First-principles data

Q: What does r2SCAN give for GaFeCr<sub>2</sub>N (P4/mmm) (remark: doubtful)?
A: The arithmetic mean of the Voigt and Reuss shear moduli is 58.69 GPa, the Hill Young's modulus E<sub>H</sub> is 147.3 GPa, the C<sub>11</sub> is 168.9 GPa, the C<sub>12</sub> is 29.39 GPa, the C<sub>13</sub> is 64.54 GPa and the C<sub>33</sub> is 294.9 GPa.

Q: What does PET-MAD-S 1.6+D3(BJ) (machine-learned potential) give for InKCl<sub>3</sub> (R3)?
A: The arithmetic mean of the Voigt and Reuss shear moduli is 6.17 GPa, the Hill Young's modulus E<sub>H</sub> is 16.75 GPa, the C<sub>11</sub> is 32.58 GPa, the C<sub>12</sub> is 21.29 GPa, the C<sub>13</sub> is 15.50 GPa and the C<sub>33</sub> is 19.24 GPa.

Q: What does MACE-MPA-0 (machine-learned potential) give for Ta2Rh2GaAl (P-6m2)?
A: The arithmetic mean of the Voigt and Reuss shear moduli is 53.23 GPa, the Hill Young's modulus E<sub>H</sub> is 147.3 GPa, the C<sub>11</sub> is 332.9 GPa, the C<sub>12</sub> is 201.8 GPa, the C<sub>13</sub> is 137.6 GPa and the C<sub>33</sub> is 301.2 GPa.

Task: estimate the PET-MAD-S 1.6 (machine-learned potential) result for NbSrNO<sub>2</sub> (I4/mcm).
Answer: arithmetic mean of the Voigt and Reuss shear moduli 109.0 GPa, Hill Young's modulus E<sub>H</sub> 268.9 GPa, energy difference ΔE with respect to the Ima2 phase 67.79 meV per atom, Poisson's ratio (Hill) 0.234, longitudinal sound speed in the polycrystalline material 7.367 km s⁻¹ and aggregate shear-wave velocity V<sub>S</sub> 4.342 km s⁻¹

Task: estimate the vdW-DF2 result for TiNAt (Pmmn) (on the lattice of HfNAt).
Answer: arithmetic mean of the Voigt and Reuss shear moduli 15.95 GPa, Hill Young's modulus E<sub>H</sub> 36.84 GPa and Poisson's ratio (Hill) 0.155

Task: estimate the PET-OMAD-S (machine-learned potential) result for Zr<sub>7</sub>LaSi<sub>8</sub> (Cm).
Answer: arithmetic mean of the Voigt and Reuss shear moduli 76.22 GPa, Hill Young's modulus E<sub>H</sub> 190.4 GPa, Poisson's ratio (Hill) 0.249, longitudinal sound speed in the polycrystalline material 6.307 km s⁻¹, aggregate shear-wave velocity V<sub>S</sub> 3.647 km s⁻¹ and Debye temperature derived from elastic moduli 458.6 K

Task: estimate the r2SCAN result for SrPb2Te3 (Immm) (on the lattice of SrSn2Te3).
Answer: arithmetic mean of the Voigt and Reuss shear moduli 24.67 GPa, Hill Young's modulus E<sub>H</sub> 63.11 GPa, Poisson's ratio (Hill) 0.279, longitudinal sound speed in the polycrystalline material 3.366 km s⁻¹ and aggregate shear-wave velocity V<sub>S</sub> 1.864 km s⁻¹

Q: What does MACE-MPA-0 (machine-learned potential) give for AuCoBa<sub>2</sub>N<sub>2</sub> (Pmmm)?
A: The arithmetic mean of the Voigt and Reuss shear moduli is 24.14 GPa, the Hill Young's modulus E<sub>H</sub> is 63.59 GPa, the highest Gamma-point phonon wavenumber of the calculated cell is 674.9 cm-1, the Poisson's ratio (Hill) is 0.317, the longitudinal sound speed in the polycrystalline material is 3.468 km s⁻¹ and the aggregate shear-wave velocity V<sub>S</sub> is 1.794 km s⁻¹.

Q: What does PBEsol give for ZrPbN<sub>2</sub> (R-3m) (on the lattice of CaZrN2)?
A: The arithmetic mean of the Voigt and Reuss shear moduli is 122.5 GPa, the Hill Young's modulus E<sub>H</sub> is 317.1 GPa, the C<sub>11</sub> is 407.8 GPa, the C<sub>12</sub> is 139.2 GPa, the C<sub>13</sub> is 200.5 GPa and the C<sub>33</sub> is 422.3 GPa.

Task: estimate the rVV10 result for C<sub>20</sub>H<sub>10</sub>I<sub>8</sub>O<sub>4</sub> (P-1).
Answer: arithmetic mean of the Voigt and Reuss shear moduli 5.32 GPa, Hill Young's modulus E<sub>H</sub> 14.30 GPa, Poisson's ratio (Hill) 0.344, longitudinal sound speed in the polycrystalline material 2.618 km s⁻¹ and aggregate shear-wave velocity V<sub>S</sub> 1.277 km s⁻¹

Q: What does MACE-MPA-0 (machine-learned potential) give for InCdZnNaS<sub>4</sub> (P1) (P1 order with 80% unlike pairs)?
A: The arithmetic mean of the Voigt and Reuss shear moduli is 13.76 GPa, the Hill Young's modulus E<sub>H</sub> is 37.07 GPa, the highest Gamma-point phonon wavenumber of the calculated cell is 333.7 cm-1, the relative energy vs. Cm ordering is 4.062 meV per atom, the Poisson's ratio (Hill) is 0.347 and the longitudinal sound speed in the polycrystalline material is 3.995 km s⁻¹.

Q: What does r2SCAN give for Ag<sub>3</sub>Au (Pmm2)?
A: The arithmetic mean of the Voigt and Reuss shear moduli is 29.82 GPa, the Hill Young's modulus E<sub>H</sub> is 82.32 GPa, the Poisson's ratio (Hill) is 0.380, the longitudinal sound speed in the polycrystalline material is 3.524 km s⁻¹, the aggregate shear-wave velocity V<sub>S</sub> is 1.550 km s⁻¹ and the Debye temperature derived from elastic moduli is 201.0 K.

Task: estimate the PET-OMAD-S (machine-learned potential) result for SnZnTa<sub>4</sub>C<sub>2</sub> (P-6m2).
Answer: arithmetic mean of the Voigt and Reuss shear moduli 74.54 GPa, Hill Young's modulus E<sub>H</sub> 195.7 GPa, C<sub>11</sub> 268.8 GPa, C<sub>12</sub> 114.8 GPa, C<sub>13</sub> 137.9 GPa and C<sub>33</sub> 249.2 GPa

Q: What does SevenNet-0 (machine-learned potential) give for CaYB2O6 (R-3)?
A: The arithmetic mean of the Voigt and Reuss shear moduli is 29.60 GPa, the Hill Young's modulus E<sub>H</sub> is 79.47 GPa, the C<sub>11</sub> is 147.4 GPa, the C<sub>12</sub> is 74.71 GPa, the C<sub>13</sub> is 62.82 GPa and the C<sub>33</sub> is 91.15 GPa.

Task: estimate the SevenNet-l3i5 (machine-learned potential) result for TmLiSe<sub>2</sub> (R-3m).
Answer: arithmetic mean of the Voigt and Reuss shear moduli 19.58 GPa, Hill Young's modulus E<sub>H</sub> 50.43 GPa, C<sub>11</sub> 85.03 GPa, C<sub>12</sub> 27.66 GPa, C<sub>13</sub> 19.75 GPa and C<sub>33</sub> 59.26 GPa

Q: What does SevenNet-l3i5 (machine-learned potential) give for Co<sub>3</sub>AlSc<sub>2</sub> (R-3m) (on the lattice of Sc2FeCo3)?
A: The arithmetic mean of the Voigt and Reuss shear moduli is 38.65 GPa, the Hill Young's modulus E<sub>H</sub> is 107.1 GPa, the C<sub>11</sub> is 224.8 GPa, the C<sub>12</sub> is 124.4 GPa, the C<sub>13</sub> is 124.3 GPa and the C<sub>33</sub> is 212.2 GPa.